Within HSE06, a neutral Si vacancy (site 1 of 2) in Ti2Si3 in Fmmm (30-atom cell, Si-rich) (remark: doubtful: it includes the strain energy of another functional's geometry) is found to have a formation enthalpy of 2.07 eV.

The neutral N vacancy (V_N) (site 1 of 4) in In₂GaAl₃N₆ in R3, no. 146 (48-atom supercell, elemental reference states) was studied in SevenNet-0 (machine-learned potential), where its formation enthalpy equals 3.82 eV.

Within r2SCAN, neutral Te on the Cd site (Te_Cd) (site 2 of 6) in Cd₆S₂SeTe₃ in P3m1, no. 156 (36-atom supercell, elemental reference states) is found to have a formation enthalpy of 2.99 eV.

The neutral Sr vacancy (V_Sr) in SrAg₂S₂ in I4₁/amd, no. 141 (30-atom supercell, elemental reference states) was studied in rVV10 (remark: doubtful: it includes the strain energy of another functional's geometry), where its formation enthalpy equals 6.63 eV.

Within r2SCAN, the neutral Cu vacancy (V_Cu) in Ag₂CuAl₂ in R3m, no. 160 (35-atom supercell, elemental reference states) is found to have a formation enthalpy of 0.76 eV.

The neutral Mo vacancy (V_Mo) (next to 5 S and 1 Se) in NbMo₃S₇Se in Cm, no. 8 (24-atom supercell, elemental reference states) was studied in LDA (remark: doubtful: it includes the strain energy of another functional's geometry), where its formation enthalpy equals 6.17 eV.

The neutral O vacancy (V_O) (site 2 of 4) in UPb₂TeO₈ in P2₁/c, no. 14 (24-atom supercell, elemental reference states) was studied in HSE06, where its formation enthalpy equals 2.92 eV.

Within HSE06, a neutral Cr-on-Pd antisite in a sheet of CrPd2O6 (27-atom cell, from the pure elements) (remark: doubtful: it includes the strain energy of another functional's geometry) is found to have a formation enthalpy of -4.23 eV.

The neutral S vacancy (V_S) (site 1 of 2) in Cd₄SSe₃ in P3m1, no. 156 (48-atom supercell, elemental reference states) was studied in SevenNet-l3i5+D3(BJ) (machine-learned potential), where its formation enthalpy equals 2.84 eV.

Within PET-MAD-S 1.6 (machine-learned potential), the neutral Cr vacancy (V_Cr) in Ta₅Cr in Cmmm, no. 65 (supercell size: 24 atoms, chemical potential limit: Ta-rich) is found to have a formation enthalpy of 2.53 eV.

Neutral Pt on the Nb site (Pt_Nb) in Nb₆PtAl in Pm-3, no. 200 (32-atom supercell, elemental reference states) was studied in PET-MAD-S 1.6 (machine-learned potential), where its formation enthalpy equals -0.92 eV.

A neutral Ga interstitial in Ga5N4P in R3m (30-atom cell, from the pure elements) was studied in PBEsol, where its formation enthalpy equals 3.96 eV.

Neutral Fe on the Co site (Fe_Co) (site 2 of 3) in FeCo₅Ni₁₂ in Cmmm, no. 65 (36-atom supercell, elemental reference states) was studied in HSE06 (remark: doubtful: it includes the strain energy of another functional's geometry), where its formation enthalpy equals 0.01 eV.

Within HSE06, the neutral Lu vacancy (V_Lu) in Lu₂AlNbO₇ in Cm, no. 8 (33-atom supercell, elemental reference states) is found to have a formation enthalpy of 13.99 eV.

A neutral Cd vacancy (next to 3 S and 1 Te) in Cd4HgS3Te2 in Cm (30-atom cell, from the pure elements) was studied in r2SCAN, where its formation enthalpy equals 3.44 eV.

Within r2SCAN+rVV10, neutral Fe on the Mn site (Fe_Mn) in Ti₂MnFe in Fm-3m, no. 225 (32-atom supercell, elemental reference states) is found to have a formation enthalpy of -0.23 eV.

Neutral Zr on the Ti site (Zr_Ti) (site 2 of 3) in Zr₂Ti₃NbN₆ in Pm, no. 6 (24-atom supercell, elemental reference states) was studied in PET-OMat-S (machine-learned potential), where its formation enthalpy equals 0.03 eV.

The neutral Ti vacancy (V_Ti) in Ti₂TaNbCo₁₂ in P4/mmm, no. 123 (32-atom supercell, elemental reference states) was studied in r2SCAN (remark: doubtful: the cells may be in different spin or electronic states, so their differences needn't come from the stated change), where its formation enthalpy equals 1.55 eV.

Within MS-PBEl, a neutral In interstitial in ZrPdIn5 in P4/mmm (28-atom cell, from the pure elements) (remark: doubtful: it includes the strain energy of another functional's geometry) is found to have a formation enthalpy of 2.00 eV.

Within r2SCAN, a neutral Sn self-interstitial (Snᵢ) in Au₆Zn₈Sn in R-3, no. 148 (30-atom supercell, elemental reference states) is found to have a formation enthalpy of 0.74 eV.

Neutral H at an interstitial site (Hᵢ) in willemite-II Si₃N₄ in I-43d, no. 220 (supercell size: 28 atoms, chemical potential limit: N-rich) was studied in PBEsol, where its formation enthalpy equals 2.85 eV.

The neutral O vacancy (V_O) (6-fold site) in Ba₃SrFe₂O₉ in P-3m1, no. 164 (45-atom supercell, elemental reference states) was studied in PBEsol (remark: not the ground state), where its formation enthalpy equals 1.28 eV.

A neutral Cu interstitial in Zn4SSe3 in P3m1 (32-atom cell, from the pure elements) was studied in LDA (remark: doubtful: it includes the strain energy of another functional's geometry), where its formation enthalpy equals 2.39 eV.

A neutral N vacancy (site 3 of 5) in Hf5TiCN5 in Pm (24-atom cell, from the pure elements) was studied in r2SCAN+SOC (remark: doubtful: it includes the strain energy of another functional's geometry), where its formation enthalpy equals 3.35 eV.

Neutral Ga on the In site (Ga_In) (site 1 of 2) in In₂Ga₃BAs₆ in Pmm2, no. 25 (24-atom supercell, elemental reference states) was studied in HSE06 (remark: doubtful: it includes the strain energy of another functional's geometry), where its formation enthalpy equals -0.39 eV.

A neutral As self-interstitial (Asᵢ) in TiNbCAs in P6₃mc, no. 186 (32-atom supercell, elemental reference states) was studied in LDA (remark: doubtful: it includes the strain energy of another functional's geometry), where its formation enthalpy equals 5.05 eV.

A neutral H vacancy in K3H2F in I4/mmm (30-atom cell, from the pure elements) was studied in HSE06 (remark: doubtful: it includes the strain energy of another functional's geometry), where its formation enthalpy equals 1.17 eV.

The neutral S vacancy (V_S) (next to 2 Al and 1 Ga) in a sheet of GaAlS₃ (20-atom supercell, elemental reference states) was studied in MACE-MPA-0+D3(BJ) (machine-learned potential), where its formation enthalpy equals 2.64 eV.

Within HSE06, the neutral Pd vacancy (V_Pd) (site 3 of 3) in Pd₃NiGe₄ in Pm, no. 6 (32-atom supercell, elemental reference states) (remark: doubtful: it includes the strain energy of another functional's geometry) is found to have a formation enthalpy of 2.25 eV.

Within HSE06, neutral Ge on the Si site (Ge_Si) (site 1 of 6) in Sn₃GeSi₆ in Cm, no. 8 (30-atom supercell, elemental reference states) (remark: doubtful: it includes the strain energy of another functional's geometry) is found to have a formation enthalpy of -0.09 eV.

Within PBEsol, the neutral Cs vacancy (V_Cs) in Cs₂Pb₂STe₂ in C2/m, no. 12 (28-atom supercell, elemental reference states) is found to have a formation enthalpy of 2.31 eV.

Within PET-OMAD-S (machine-learned potential), a neutral Au interstitial in ZrAu3 in Pmmn (32-atom cell, Zr-rich) is found to have a formation enthalpy of 4.85 eV.